First-principles data

PBE gives thulium manganese silicide (Tm2MnSi3) (P63/mmc, No. 194) a cell volume per atom of 18.2 A^3/atom. MACE-MPA-0 (machine-learned potential) predicts that Ti2HfCN2 (P3m1) (remark: without LO-TO splitting) has a top zone-centre optical mode of 582 cm⁻¹. r2SCAN gives Hf3V3Al6C10 (P-3m1) a mean density of states in a window of roughly ±0.4 eV centred on E_F of 0.208 states/eV per atom. PBE gives Al5InN6 (P-3m1) (+1.8% shear strain between [1-100] and [0001]) a computed minimum vertical band gap of 3.513 eV. PBE gives CsS2O6 (R-3m, No. 166) a computed minimum vertical band gap of 0.840 eV. PW91 gives L21 GaCoFe2 (Fm-3m, No. 225) a net magnetic moment μ of 1.59 μ_B/atom. As measured, GaCoFe2 (Fm-3m) has a saturation moment per atom of 1.27 μB (L2_1). revPBE+D3 gives zinc tin oxide (ZnSnO2) (P4mm, No. 99) a m_e* of 0.50 mₑ. PBEsol predicts that W3NbS8 (P-6m2) has a computed E_gap of 0.00 eV. LDA gives Mg4SSeTe2 (Aem2, No. 39) an energy difference ΔE with respect to the Pmm2 ordered configuration of -18.30 meV atom⁻¹. PBEsol gives In7P6As (Imm2, No. 44) a computed E_gap of 0.15 eV. PBEsol predicts that HfBaGeCl (R3m, No. 160) has a cell volume per atom of 25.6 A^3/atom. r2SCAN predicts that NbVO5 (Cm) (-3.6% biaxial strain in the (001) plane) has an average in-plane stress (σ_xx + σ_yy)/2 (tensile > 0) of -10.01 GPa.